Q: What does LDA give for CaPb4Se3S2 [Cm, no. 8] (remark: doubtful: it includes the strain energy of another functional's geometry)?
A: The ΔE_mix vs. I4/m CaPb4S5 and I4/m CaPb4Se5 is 6.716 meV per atom.